Calculated properties

Within RPBE, the Σ41 (443)[1-10] symmetric tilt grain boundary in fcc Cu (remark: the same calculation in r2SCAN missed its lab check; a lower structure may exist; may depend on the cell's size) is found to have a grain boundary energy of 0.510 J/m².

Within harmonic transition-state theory on rev-vdW-DF2, the reaction cyclo[CH(SiCl)CHCHCHCH]* → cyclo[CH(Si)CHCHCHCH]* + Cl* on Si-terminated IrSi(011) (axes b < a < c) (remark: this method missed its lab check on barriers; the saddle is mainly another motion than the bond's breaking) is found to have a log10 of the forward rate constant in s⁻¹ (200 °C) of 5.8, a log10 of the forward rate constant in s⁻¹ (300 °C) of 7.2, a log10 of the forward rate constant in s⁻¹ (400 °C) of 8.2 and a log10 of the backward rate constant in s⁻¹ (300 °C, per site at unit coverages) of 7.5.